Crystal & Space group & Method & Remark & Result \\
\hline
orthorhombic praseodymium nickel boride (PrNi$_{12}$B$_6$) & Cmc2$_1$, orthorhombic & DFT-r2SCAN & 4f moments left out & magnetic moment 0.00 μB/atom \\
hexagonal TiLaAsO$_6$ & P6$_3$22, hexagonal & r2SCAN+U & - & mean linear thermal expansion at 300 K in the full quasi-harmonic approximation by r2SCAN+U 4.5 10⁻⁶/K; share of the positive part of the expansion at 300 K that modes with a negative Grüneisen parameter cancel, by r2SCAN+U 6 %; ratio of the lattice thermal conductivity to the linear expansion at 300 K in r2SCAN+U 1.76 MW/m \\